Calculated properties

PBEsol ΔSCF on r2SCAN+rVV10 geometries predicts that a surface Hf atom (bonded to 6 O, and to Cl of the adsorbate; 3.0 Å below the adsorbate-free surface's top heavy atom) beside intact adsorbed AlMeCl2 on amorphous HfO2 with 6.7 OH per nm² (coverage 0.84 per nm²) (remark: its lab check passed, but had no case like this; one small patch, and a learned potential made the glass; partly dissociated, with a bond stretched by over 18%; less sure for a transition metal in a compound) has a core-level Hf 4f7/2 binding-energy shift (relative to the substrate's own line) of 0.44 eV.